Computed values

Compound	Symmetry	Theory	Remark	net magnetic moment μ [Bohr magnetons per atom]
MnFe2VSbP6O24	R3	r2SCAN+U	-	0.1
V4GaMg3P16O48	P2	r2SCAN+U	the magnetic order is undecided	0.0
Mn2Ir3Ga2	Immm	DFT-r2SCAN	-	0.0
Nb2CaO4	Pbcm	DFT-r2SCAN	-	0.0
Ga3Cu12Ni	P6_3/mmc	DFT-r2SCAN	-	0.0
CsKLiCuTe2	P-4m2	HSEsol	-	0.0
TaBa2P3	Pnma	DFT-r2SCAN	-	0.0
SnCdCu2SeS3	Cm	DFT-r2SCAN	-	0.0
Os10Ta3Hf2Sc5	I4/mmm	DFT-PBEsol	-	0.0
PtSr2O3	Pmm2	r2SCAN+rVV10	-	0.0
Rb5Mo4AsO16	P-1	DFT-r2SCAN	-	0.0
Zr10Hf2YC8O8	C2/m	DFT-r2SCAN	-	0.0